First-principles data

Formula; System; Theory; Remark; Ea (from the adsorbed state) [eV]; Transition-state energy relative to the separated reactants [eV]; ΔE‡_rev [eV]
α-cristobalite SiO2(101) with 4.9 single silanols per nm²; "etch step (*O)3SiF + HF(g) → (*O)2SiF2 + *OH (HF breaking the Si-O back bond; biaxially strained by +2%), 1.70 nm² cell"; r2SCAN+rVV10; "this method missed its lab check on barriers; a higher saddle may lie on the way"; 1.53; 0.78; 0.98